Simulation summary

Formula & Space group & Case & Functional & Remark & Result \\
\hline
ScAl2Ga2N5 & R3m & - & PBEsol & without LO-TO splitting & highest Γ-point phonon frequency 777 cm^-1 \\
ordered AlTlS₀.₅Se₁.₅ & P3m1, #156 & -3% (0001) biaxial strain, out-of-plane dimension fixed & r2SCAN+SOC & - & E(ε) − E(0) 19.50 meV/atom; direction-averaged in-plane stress σip (positive for tension) -4.828 GPa \\